Calculated properties

Compound & Symmetry & Functional & Remark & Formation energy [eV/atom] \\
\hline
Ta₂Nb₂Ru & No. 139 & r2SCAN+rVV10 & - & -0.25 \\
BeHgZn₃Te₅ & No. 44 & r2SCAN & - & -0.45 \\
ordered Ba₀.₅Sr₀.₅AgSn₆ & No. 139 & PBEsol & - & -0.20 \\
Co₂Se₃ (cobalt(III) selenide) & No. 167 & r2SCAN & - & -0.31 \\
ordered HfSe₀.₇₅S₀.₂₅Te & No. 8 & MS1 & doubtful: it includes the strain energy of another functional's geometry & -1.11 \\
NaTl₂AlF₆ & No. 225 & PBEsol & - & -2.72 \\
YTaN₂O & No. 46 & PBEsol & - & -2.06 \\
TaFeRhZn & No. 216 & rMS-RPBEl & doubtful: it includes the strain energy of another functional's geometry & -0.35 \\
Ba₂CaAu & No. 160 & r2SCAN & - & -0.37 \\
Ni5Ga4Al & P4/mmm & r2SCAN & - & -0.43 \\
Pd₄Co₃NiGe₄ & No. 121 & r2SCAN & - & -0.29 \\
Ga₂AlAs₃ & No. 5 & HSE06 & - & -0.52 \\
SrTiIr & No. 129 & PET-OMAD-S (machine-learned potential) & - & -0.48 \\
Au₃InSb₂ & No. 139 & vdW-DF & doubtful: it includes the strain energy of another functional's geometry & 0.07 \\
Ca4GeTe2S3 & C2 & PET-OMAD-S (machine-learned potential) & - & -1.56 \\
Al₅GaP₅As & No. 1 & HSE06 & - & -0.68 \\